Simulation summary

r2SCAN on r2SCAN+rVV10 geometries predicts that reacted N2O (split into N2 (with no bond to the surface) and O (on Si)) on F-terminated Si(100)-(2×1) (one F per dimer atom) (coverage 0.85 per nm²) (remark: other products may be lower) has a ΔE_vac relative to the adsorbate-free surface of -0.10 eV.
r2SCAN+rVV10 gives methoxytrimethylsilane adsorbed on a-SiO2 with a surface OH coverage of 4.1 per nm² (1.45 nm² cell) (remark: one patch of a glass that a learned potential made; the slab has a lower form) a closest approach of the molecule's O to any surface H atom of 1.72 Å and a total Bader charge of the adsorbed molecule of 0.05 e.
HSE06 predicts that a nearest-neighbor N_O–N_O pair in monoclinic HfO2 (P2_1/c) (charge -1, spin 1/2, on the O site with 4 Hf at a mean 2.20 Å and the O site with 4 Hf at a mean 2.20 Å, about Ci symmetry, nucleus: Hf with 6 O at 2.04 to 2.26 Å and 1 N at 2.17 Å, 2.17 Å from the atom with the most spin, mean of 2 alike) (remark: this charge is never the stable one; the isotropic part lacks core polarization) has a hafnium-177 hyperfine interaction tensor eigenvalue closest to zero of 8.81 MHz, a ¹⁷⁷Hf principal hyperfine coupling constant (middle by magnitude) of 9.55 MHz and a largest-magnitude principal value of the ¹⁷⁷Hf hyperfine tensor of 15.7 MHz.
ωB97M-V//ωB97X-D3(BJ) gives TiHCl⁻(g) → TiH⁻(g) + Cl(g) (remark: not checked against measurements; a ground state's spin is unsure) a dissociation energy D_0 of 5.15 eV.